SevenNet-l3i5 (machine-learned potential) gives an As-on-Ru substitution (As_Ru) in CsCl-type TiRu (1 in 16) a substitution energy of 0.80 eV.

vdW-DF2 gives Rh substituting for Ir (next to 6 Ga and 7 Ir) in Ir2Ga (P2/m) (1 in 16) (remark: doubtful: it includes the strain energy of another functional's geometry) a substitution energy of -0.45 eV.

MACE-MPA-0 (machine-learned potential) gives Zn substituting for Cu (11-fold site) in BaCu8P4 (P-1) (1 in 16) a substitution energy of 0.14 eV.

GGA-PBEsol gives a Co-on-Fe substitution (Co_Fe) in tetragonal Y2Mn3FeSi4 (No. 115) (1 in 4) a substitution energy of -0.26 eV.

HSE predicts that a Hg-on-In substitution (Hg_In) in monoclinic InAl3As2Sb2 (No. 8) (1 in 4) (remark: doubtful: it includes the strain energy of another functional's geometry) has a substitution energy of 1.33 eV.

optB88-vdW gives a Cd-on-Sc substitution (Cd_Sc) in orthorhombic ScIn2AlN4 (No. 38) (1 in 4) (remark: doubtful: it includes the strain energy of another functional's geometry) a substitution energy of 6.00 eV.

r²SCAN predicts that a N-on-O substitution (N_O) in rhombohedral CsRbSn2O3 (No. 166) (1 in 12) has a substitution energy of 4.64 eV.

DFT-LDA predicts that an As-on-Sb substitution (As_Sb) in rhombohedral Cs2K2ZnSb2 (No. 166) (1 in 8) (remark: doubtful: it includes the strain energy of another functional's geometry) has a substitution energy of 0.04 eV.